First-principles data

| formula | symmetry | method | result |
|---|---|---|---|
| Co3Pt8 | C2/m | r2SCAN meta-GGA | density 18.25 g/cm³; energy above competing phases 27 meV/atom; cohesive energy 5.53 eV/atom; states at Fermi level 0.75 per eV per atom |
| Zn₇MgO₈ | Cm, #8 | r2SCAN meta-GGA | formation energy -1.79 eV/atom |
| Tb₂OCl₃ | C2/m, #12 | r²SCAN+rVV10 with the gap of HSE06, with independent particles | film's extinction coefficient k at 193 nm 0.16; film's refractive index n at 193 nm 2.44 |
| Sc5GeTe5 | C2/m | r2SCAN meta-GGA | bulk modulus 58 GPa |